{"compound": "Ru", "space_group": "No. 194", "system": "bromine hopping between interstitial positions, (001) in-plane, fastest direction overall, Br2 gas at 1 bar, extrapolated from infinite dilution assuming no compound forms", "method": "PBEsol + harmonic transition-state theory on rescaled r2SCAN geometries and vibrations", "remark": "not checked against measurements; the small cell strains the interstitial, raising its energy; the small cell strains the saddle, raising its energy", "common logarithm of the permeability coefficient in atoms per metre per second at 100 °C": -118.1, "common logarithm of the permeability coefficient in atoms per metre per second at 400 °C": -57.8, "common logarithm of the permeability coefficient in atoms per metre per second at 800 °C": -29.8}